Computed values

PBEsol predicts that ordered Hf₀.₇₅Ti₀.₂₅N [P4/mmm] (at the lattice parameters of Hf₃ZrN₄) has a calculated energy band gap of 0.0 eV. GW (G0W0@PBE) gives cristobalite-type BAsO₄ (9 GPa) a calculated energy band gap of 7.8 eV. rev-vdW-DF2 gives rock-salt ScP [Fm-3m] a calculated energy band gap of 0.0 eV. In experiments on ScP (Fm-3m), the band gap is 1.1 eV (p to d gap). WC predicts that LiYSe2 [R-3m] has a calculated energy band gap of 1.3 eV. LDA predicts that Zr2CN [P4/mmm] (1 + 1 superlattice) has a calculated energy band gap of 0.0 eV. WC gives ordered AlAs₀.₅Sb₀.₅ [P-4m2] (3 GPa) a calculated energy band gap of 0.6 eV. LDA gives CaMg₂As₂ (calcium magnesium arsenide) [P-3m1] (biaxial ε∥ = -0.75%, (0001) plane) a calculated energy band gap of 1.3 eV. PW91 gives CuRu3Al2 [P-3m1] a calculated energy band gap of 0.0 eV. LDA gives ScMg intermetallic [Pm-3m] (at the lattice parameters of ScAg) a calculated energy band gap of 0.0 eV. r²SCAN+rVV10 predicts that MgCN2 [R-3m] has a calculated energy band gap of 4.2 eV. PBE gives B1 KCl a calculated energy band gap of 5.1 eV. In the lab, it shows a band gap of 8.7 eV (rock salt, mostly low-temperature values). HSE06@PBE predicts that cubic perovskite CsHgF₃ [Pm-3m] (5 GPa) has a calculated energy band gap of 2.6 eV. GW (G0W0@LDA) gives zinc-blende BeS [F-43m] (+1% uniaxial strain along [110]) a calculated energy band gap of 4.6 eV. Experimentally, unstrained BeS (F-43m) has a band gap of 5.5 eV. LDA predicts that Al3 As2 P1 [I-4m2] has a calculated energy band gap of 1.3 eV. GW (G0W0@PBE) gives B1 Ga1 P2 [P-4m2] a calculated energy band gap of 1.1 eV. HSE06 gives halite (NaCl) (biaxial ε∥ = -0.75%, (001) plane) a calculated energy band gap of 6.7 eV. When unstrained NaCl (NaCl structure, Fm-3m) is measured, the band gap is 8.6 eV. HSE06@PBE gives NaInSe₂ (sodium indium selenide) [C2/m] a calculated energy band gap of 1.8 eV. HSE06 gives 2H-CuInO₂ [P6₃/mmc] (4 GPa) a calculated energy band gap of 1.8 eV. GW (G0W0@PBE) gives fluorite CdF₂ [Fm-3m] (5 GPa) a calculated energy band gap of 5.8 eV. Measurements on CdF2 (cubic fluorite, Fm-3m) at ambient pressure find a band gap of 8.0 eV. LDA predicts that Al1 As3 B1 Ga1 [P3m1] (biaxial ε∥ = +2%, (11-20) plane) has a calculated energy band gap of 0.2 eV. PBEsol predicts that Pt₂Ga₃ intermetallic [P-3m1] has a calculated energy band gap of 0.0 eV. mBJ gives N2 Si1 Zn1 [R-3m] a calculated energy band gap of 3.7 eV. PBE0 predicts that anatase HfO2 [I41/amd] has a calculated energy band gap of 6.9 eV. In the lab, HfO2 (phase not stated) shows a band gap of 5.8 eV (approximate). PBEsol gives tetragonal ZnF₂ a calculated energy band gap of 3.4 eV. Experimentally, it has a band gap of 7.0 eV.